According to r²SCAN, rock salt AlN with Sc on 41.7% of the cation sites (stress-free, one quasi-random Al28Sc20N48 cell) has a lattice parameter a of 4.259 Å. According to r²SCAN+rVV10, Ca-doped polar orthorhombic Hf0.5Zr0.5O2 (Pca2₁) with Ca on 3.12% of cation sites and charge-compensating vacancies on 1.56% of O sites (cell and ions relaxed to zero stress, single Zr16Hf15CaO63 SQS cell) (remark: not checked against measurements) has a lattice parameter a of 5.253 Å, a unit-cell parameter b of 5.045 Å and a lattice constant c of 5.084 Å. At the r²SCAN+rVV10 level, the layered hexagonal polymorph of AlN (kept unbuckled) with indium on 16.7% of all metal sites and every other basal plane left dopant-free (no external stress, supercell composition Al40In8N48) (remark: not checked against measurements) shows a lattice parameter a of 3.363 Å and a lattice constant c of 4.324 Å. According to r²SCAN, zinc blende Al0.83Sc0.17N doped with 16.7% La on the cation sites (cell and ions relaxed to zero stress, single Al32Sc8La8N48 SQS cell) (remark: not checked against measurements) has a lattice parameter a of 4.645 Å. At the PBEsol level, the perovskite modification of BaSnO3 ((111) epitaxial film at a biaxial misfit strain of +2%, R-3c phase, pseudocubic axes chosen so that a ≤ b ≤ c) (remark: not checked against measurements; functionals give different space groups) shows a lattice parameter a of 4.160 Å, a b lattice parameter of 4.160 Å, a lattice parameter c of 4.160 Å, a V per formula unit of 71.93 Å³, a ⟨B–X–B⟩ angle (B = octahedral cation, X = bridging anion) of 171.4 degrees and a greatest deviation of any interaxial angle from 90° of 1.2 degrees. According to r²SCAN+rVV10, layered hexagonal (held flat) ZnO with Mg on 50% of the cation sites (clamped to the wurtzite phase's (0001) plane at +2% biaxial strain, one quasi-random Zn24Mg24O48 cell) (remark: not checked against measurements) has a lattice parameter a of 3.312 Å and a lattice constant c of 4.476 Å. At the PBEsol level, HfO2 (polar orthorhombic, No. 29) doped with Ta on 6.25% of cation sites and N on 3.12% of anion sites (cell and ions relaxed to zero stress, single Hf30Ta2O62N2 SQS cell) (remark: not checked against measurements) shows a lattice parameter a of 5.225 Å, a unit-cell parameter b of 5.008 Å and a lattice constant c of 5.040 Å. At the PBEsol level, rutile TiO2 with 2 Ti replaced by Sc and 2 interstitial lithium in a supercell of 8 formula units (lowest in energy of the arrangements tried, relaxed to σ_ij = 0, C2 space group, indexed on the ideal rutile cell with a ≤ b) (remark: not checked against measurements) shows a lattice parameter a of 4.728 Å, a b lattice parameter of 4.815 Å, a lattice parameter c of 2.982 Å, a V per formula unit of 33.89 Å³ and a greatest deviation of any interaxial angle from 90° of 3.3 degrees.